First-principles data

| crystal | symmetry | system | theory | electron affinity (EA) [eV] |
|---|---|---|---|---|
| Sb$_{8}$Se$_{3}$S$_{9}$ | P$\bar{1}$ | (001)-oriented surface, terminated by Se over S, 2 Sb, 2 S and Se, from the bulk band edges | HSE06 hybrid DFT | 4.02 |